First-principles data

## Fe6GaAs [P-6m2], spins ferromagnetic
DFT (PBE) results
density of states within about 0.2 eV of the Fermi energy: 0.697 states/eV per atom
spin polarization near EF: -11.75 %
largest single-site spin moment (m_max): 2.291 Bohr magnetons

## Cd2InC [Cmcm]
DFT (PBE) results
remark: without LO-TO splitting
highest optical phonon frequency at Γ: 478 cm^-1

## L10 NbIr
rSCAN results
density of states within about 0.2 eV of the Fermi energy: 0.778 states/eV per atom
avg. Fermi velocity vF: 6.447 10⁵ m/s

## Co2Al [P-3m1]
DFT-LDA results
density of states within about 0.2 eV of the Fermi energy: 1.281 states/eV per atom
spin polarization near EF: -54.47 %
largest single-site spin moment (m_max): 1.573 Bohr magnetons

## TaRu2Ag [Fm-3m], at 20 GPa
DFT (PBEsol) results
lattice parameter a: 6.085 Å
ρ: 14.48 g/cc
avg. NN distance rNN: 2.635 Å
minimum distance from Ta to its nearest neighbors: 2.635 Å
longest Ta bond length in the first coordination shell: 2.635 Å
volumetric strain: -6.661 %

## Ga2AlSb3 [I-4m2]
HSE06@PBE results
calculated lowest direct bandgap: 1.019 eV

## Mg4PbP2As2 [P4/mmm]
DFT (r2SCAN) results
heat of formation: -0.34 eV atom⁻¹

## Ni3AgAl4 [Cmmm], +0.75% biaxial strain in the (001) plane
DFT (PBEsol) results
V/N: 12.8 Å^3/atom

## InSe, 2D sheet, -1.5% biaxial strain in its plane
PBE+D3(BJ)+SOC results
IP: 5.98 eV

## BaSrHf2O6 [Fm-3m]
DFT (PBEsol) results
Hill shear modulus: 109.0 GPa
Young's modulus E in the Hill approximation: 270.8 GPa
C11: 361.7 GPa
C12: 81.86 GPa
C44: 92.15 GPa

## antifluorite Ca2Sn
DFT-LDA results
V/N: 33.8 Å^3/atom

## Ga3PAsSb [Imm2]
PET-MAD-S 1.6+D3(BJ) (machine-learned potential) results
remark: without LO-TO splitting
highest optical phonon frequency at Γ: 340 cm^-1

## Sr2TiRuO6 [I4/m], on the lattice of Sr2HfRuO6
DFT (PBE) results
avg. NN distance rNN: 2.161 Å
average nearest-neighbor distance at the 6-coordinate Ti site: 2.012 Å

## Co2NiCu2 [Immm]
TPSS results
density of states within about 0.2 eV of the Fermi energy: 0.843 states/eV per atom
spin polarization near EF: -57.87 %
largest single-site spin moment (m_max): 1.593 Bohr magnetons

## Pt2Sb3 [P63/mmc]
PET-OMAD-S (machine-learned potential) results
frequency of the lowest Γ-point optical mode (negative values denote imaginary frequencies): 24.84 cm^-1

## Al8P2As3Sb3 [P3m1]
DFT (PBE) results
calculated band-gap energy: 0.15 eV